We ran hybrid DFT (HSE06) on GaTeH (space group P-1, triclinic) and found that its calculated E_g^dir is 1.873 eV.